Computed values

α-quartz SiO$_2$(0001) with a surface F density of 9.7 nm⁻², etch step (*O)2SiF2 + HF(g) + HF(g) → (*O)SiF3 + *OH + HF(g) (HF breaking the Si-O back bond, with a second HF as the proton's relay), 1.44 nm² surface cell
functional: r²SCAN+rVV10
remark: not checked against measurements
co-adsorption energy of the two reactant molecules (negative if bound): -0.64 eV
E$_{rxn}$ (non-interacting products minus non-interacting reactants): -0.11 eV
rxn energy (sep. reactants → sep. products, best site found): -0.44 eV
E(adsorbed products) − E(separated reactants): -0.47 eV